Computed values

| crystal | symmetry | functional | result |
|---|---|---|---|
| ScGdRb2S4 | P-3m1 | r2SCAN+rVV10 shifted to the HSE06 gap | refractive index at long wavelengths 2.22; electronic permittivity 4.94; refractive index at 589 nm 2.35; birefringence at long wavelengths 0.112; birefringence at 589 nm 0.150; Abbe number 13 |
| AgAs2 | P21/c | r2SCAN shifted to the HSE06 gap | refractive index at long wavelengths 3.82; electronic permittivity 14.6; refractive index at 589 nm 4.26; birefringence at long wavelengths 0.119; birefringence at 589 nm 1.132; onset of direct absorption at 1 per μm 1.31 eV |